First-principles data

Calculations on Ti2TaZrN4 (I4/mmm) (on the lattice of Ti2TaNbN4) with WC yield a near-Fermi-level density of states (DOS, window half-width ≈ 0.2 eV) of 0.400 states/eV per atom.

With PBEsol, we obtain for Hf2TiVN (P4/mmm) a near-Fermi-level density of states (DOS, window half-width ≈ 0.2 eV) of 0.873 states/eV per atom, an arithmetic mean of the Voigt and Reuss shear moduli of 99.82 GPa, a Young's modulus E in the Hill approximation of 252.1 GPa, a single-crystal elastic constant C11 of 317.4 GPa, a single-crystal elastic constant C12 of 95.71 GPa and a single-crystal elastic constant C13 of 117.1 GPa.

With PBEsol, we obtain for Ag2CdPbS2Se2 (Fmm2) (+1.2% shear strain between [100] and [010]) a near-Fermi-level density of states (DOS, window half-width ≈ 0.2 eV) of 0.224 states/eV per atom, a strain energy of 0.079 meV per atom and a shear stress of 0.080 GPa.

Calculations on Y₂SrP (#166) (on the lattice of CaY2P) with LDA yield a near-Fermi-level density of states (DOS, window half-width ≈ 0.2 eV) of 1.042 states/eV per atom and a mean magnitude of the group velocity on the Fermi surface of 2.244 10⁵ m/s.

With PBEsol, we obtain for RuNa₂Br₆ (#148) a near-Fermi-level density of states (DOS, window half-width ≈ 0.2 eV) of 0.590 states/eV per atom, a DOS spin polarization near E_F of -99.51 % and a maximum spin magnetic moment on a single atom of 1.481 μ_B.

With optB88-vdW, we obtain for ordered CaGe₀.₅Si₀.₅ (#38) a near-Fermi-level density of states (DOS, window half-width ≈ 0.2 eV) of 0.450 states/eV per atom and a mean magnitude of the group velocity on the Fermi surface of 3.543 10⁵ m/s.

With HSE06, we obtain for InHfSc₂C (#123) (+1.5% uniaxial strain along [110], other dimensions held) a near-Fermi-level density of states (DOS, window half-width ≈ 0.2 eV) of 0.329 states/eV per atom, a strain energy of 3.015 meV per atom and a stress along the uniaxial loading direction (positive for tension) of 3.420 GPa.

With LDA (VWN), we obtain for δ-Ni₃Nb a near-Fermi-level density of states (DOS, window half-width ≈ 0.2 eV) of 0.652 states/eV per atom.

Calculations on CaScAs (P4/nmm) with LAK yield a near-Fermi-level density of states (DOS, window half-width ≈ 0.2 eV) of 0.477 states/eV per atom.

Calculations on Sn₂Sc₆O (#225) with HSE06 yield a near-Fermi-level density of states (DOS, window half-width ≈ 0.2 eV) of 0.862 states/eV per atom.

Calculations on Ta₂TiZrSi₂ (#99) with PBEsol yield a near-Fermi-level density of states (DOS, window half-width ≈ 0.2 eV) of 0.471 states/eV per atom.

Calculations on RhW₄ (#166) with vdW-DF-C09 yield a near-Fermi-level density of states (DOS, window half-width ≈ 0.2 eV) of 1.153 states/eV per atom.